Calculated properties

compound, system, theory, remark, result
near-interface C_O in a-SiO₂/a-InGaZnO₄ (model 2), 6.6 Å into the amorphous InGaZnO4 from interface 1, r²SCAN, one site in one model; a metastable level in HSE06; the glass itself may hold the carrier; the same calculation in HSE06 missed its lab check, "E(-1/-2) − E_V, with E_V of amorphous InGaZnO₄ 1.44 eV"
N on O's site with added F near the interface of amorphous Al2O3 on amorphous InGaZnO4, 6.5 Å into the amorphous InGaZnO4 from interface 1, HISS, one site in one model; a metastable level in HSE06; the glass itself may hold the carrier; includes a wider rearrangement of the stack; an unsure charge correction; its depth differs with its charge; the same calculation in HSE06 missed its lab check, "E(+4/+3) − E_V, with E_V of amorphous InGaZnO₄ 2.93 eV"